We ran PBEsol on rutile TiO2 with 2 Bi for Ti and 1 O vacancy in 8 formula units (lowest arrangement found, stress-free, space group Cm) (remark: not checked against measurements) and found that its wavenumber of the lowest-lying optic mode at the Brillouin-zone centre (23-atom cell, no LO–TO splitting) is 48 cm^-1 and its highest optic-mode wavenumber at the Brillouin-zone centre (cell of 23 atoms, LO–TO splitting omitted) is 819 cm^-1.
When an isolated pair of neutral Ge and Nb atoms (lowest electronic state found, positive if the Nb end is positive) is calculated with scalar-relativistic r2SCAN, the electric dipole moment at an internuclear distance of 2.2 Å is 2.67 D.
When WCp2H2 adsorbed on α-cristobalite SiO2(101) with 4.9 single silanols per nm² (intact molecule, surface coverage 0.61 nm^-2) is calculated with HSE06-D3//r2SCAN+rVV10 (remark: the same calculation in r2SCAN+rVV10 missed its lab check), the adsorbate binding energy E_b (more negative = stronger binding) is -1.20 eV.
When an O vacancy (charge +1; the missing O was bonded to 4 Zn; nearest metals Zn at 1.7 Å, Zn at 1.9 Å, Zn at 2.1 Å, Zn at 2.5 Å and Zn at 3.4 Å) in amorphous gallium zinc oxide with an atomic Ga:Zn ratio of 1:5 is calculated with LAK on r2SCAN geometries (remark: not checked against measurements; a learned potential made the glass; this form is never the stable one in HSE06), the rms width of the whole ESR spectrum from In, Ga and H hyperfine coupling is 0.2 mT, the RMS field spread σ_B of the whole In, Ga and H EPR hyperfine pattern about its center of gravity (largest single-nucleus contribution excluded) is 0.1 mT and the effective fraction of the ~150-atom cell over which the spin is delocalised (participation ratio) is 0.072.
We ran optB88-vdW//r2SCAN+rVV10 on the reaction Ru(EtCp)2 → C14H17Ru* + H* (by C-H scission, on the surface's metal atoms; Ru(EtCp)2 = bis(ethylcyclopentadienyl)ruthenium) at a full inhibitor layer of benzotriazole (bound by benzotriazole → C6H4N3* + ½ H2; 5.0 per nm²), less one molecule per cell, on bare TiN(100) (1.78 nm² cell) (remark: not checked against measurements; from a constrained structure, not a true saddle) and found that its ΔE_TS (vs. separated reactants) is 2.86 eV, its reaction barrier from the adsorbed state is 3.69 eV and its transition-state destabilization by the inhibitor (positive if raised), inhibited minus uninhibited surface at their respective best sites is 2.65 eV.
When the reaction W(CH₃)* + O* → W(CH₂)* + OH* on the W(110) surface is calculated with r2SCAN+rVV10//rev-vdW-DF2 (remark: the same calculation in rev-vdW-DF2 missed its lab check), the activation energy relative to the separately adsorbed reactants is 1.50 eV.
We ran ωB97M-V//ωB97X-D3(BJ) on the gas-phase dissociative electron attachment e⁻ + Ru(acac)(cod) → Ru(cod)⁻ + acac (acac: acetylacetonato, cod: 1,5-cyclooctadiene) (remark: not checked against measurements) and found that its 0 K thermochemical limit for the reaction is 4.23 eV.
When a substitutional Ti impurity in c-silicon (charge -1, spin 1/2, about D2d symmetry, nucleus: Ti with 4 Si at 2.50 Å, part of the defect and with the most spin) is calculated with PBEsol on HSE06 geometries (remark: transition-metal guests' couplings missed their lab check; sensitive to the k-mesh; much of the isotropic part may be the PAW potential's error; the orbital term is left out, and may be large), the isotropic hyperfine parameter a for ⁴⁷Ti is 5.31 MHz.